trigonal Co11Ga intermetallic [No. 164], compare: mixture by PBEsol against the same mixture relaxed again -> PBEsol energy relative to the mixture of competing phases 26 meV/atom
rhombohedral radium tin telluride Ra3Sn2Te6 [No. 167], compare: mixture by PBEsol against the same mixture relaxed again -> PBEsol energy relative to the mixture of competing phases 64 meV/atom
triclinic As2MnO6Si [No. 2], compare: mixture by PBEsol against the same mixture relaxed again -> PBEsol energy relative to the mixture of competing phases 9 meV/atom
KNaCaLu4O8 [P21/m], compare: mixture by PBEsol against the same mixture relaxed again -> PBEsol energy relative to the mixture of competing phases 39 meV/atom
B20 CoSi [No. 198], compare: mixture by PBEsol against the same mixture relaxed again -> PBEsol energy relative to the mixture of competing phases -150 meV/atom
tetragonal hafnium cobalt boride HfCo2B2 [No. 139], compare: mixture by PBEsol against the same mixture relaxed again -> PBEsol energy relative to the mixture of competing phases -104 meV/atom
tetragonal potassium chromium phosphide KCrP [No. 129], compare: mixture by PBEsol against the same mixture relaxed again -> PBEsol energy relative to the mixture of competing phases -30 meV/atom
monoclinic zirconium nitride Zr9N11 [No. 10], compare: mixture by PBEsol against the same mixture relaxed again -> PBEsol energy relative to the mixture of competing phases 94 meV/atom
cubic lanthanum copper antimonide La4CuSb4 [No. 215], compare: mixture by PBEsol against the same mixture relaxed again -> PBEsol energy relative to the mixture of competing phases 14 meV/atom
Hf4Zr16O37S [P1], compare: mixture by PBEsol against the same mixture relaxed again -> PBEsol energy relative to the mixture of competing phases 94 meV/atom
triclinic chromium tin fluoride Cr2SnF8 [No. 2], compare: mixture by PBEsol against the same mixture relaxed again -> PBEsol energy relative to the mixture of competing phases 2 meV/atom